compound  theory  remark  bond cleavage energy at 0 K [eV]
RhH + Cl channel of gas-phase RhHCl dissociation  PBE0-D3(BJ)//ωB97X-D3(BJ)  not checked against measurements  3.16